We ran SCAN on the Mg_In× defect in tetragonal Mg4Pd3In (No. 123) (32-atom cell) and found that its density of states within about 0.4 eV of the Fermi level is 0.332 states/eV per atom. We ran PBEsol on Re substituting for Mo in VMoSb4 (Cm) (1 in 6) and found that its density of states within about 0.4 eV of the Fermi level is 0.542 states/eV per atom. When Ag3GeS4 (I-42m) is calculated with r2SCAN+SOC, the density of states within about 0.4 eV of the Fermi level is 0.530 states/eV per atom. When tetragonal Ti2Ru3IrAl2 (No. 123) is calculated with r2SCAN, the density of states within about 0.4 eV of the Fermi level is 0.311 states/eV per atom. We ran MS-PBEl on tetragonal Ti2CrIr (No. 123) and found that its density of states within about 0.4 eV of the Fermi level is 0.857 states/eV per atom. When the Cu_Ir defect (site 2 of 3) in tetragonal Ca2MnIr4P3 (No. 115) (25% Cu) is calculated with HSE06 (remark: not the ground state), the density of states within about 0.4 eV of the Fermi level is 0.374 states/eV per atom, the spin polarisation near the Fermi level is -0.47 %, the net spin moment of the cell is 4.049 μB and the largest spin moment on one atom is 4.024 μB. When the N_C defect (site 2 of 6) in trigonal Ti2Ta2AlC3 (No. 156) (4.17% N) is calculated with HSE06, the density of states within about 0.4 eV of the Fermi level is 0.222 states/eV per atom. We ran WC on the V_Ta× defect (site 3 of 5) in monoclinic Ta7NbC8 (No. 10) (32-atom cell) and found that its density of states within about 0.4 eV of the Fermi level is 0.299 states/eV per atom.